underdense amorphous InGaZnO4 of density 5.24 g/cm³, O atom (bonded to 1 Ga and 2 Zn at 1.82 to 2.07 Å), defect-free, quenched sample 6 by LAK on r²SCAN geometries (remark: such values missed their lab check; a learned potential made the glass) => C_Q (e²qQ/h) of ¹⁷O 4.12 MHz